First-principles data

DFT (r2SCAN) gives Y3ONS2 (C2/m) a modulus of rigidity of 52 GPa and a Young's modulus of 131 GPa. r2SCAN with the coupling to phonons predicts that Nb5C4N (R3m) has a Sommerfeld constant γ from r2SCAN of 17.14 mJ/(mol K²).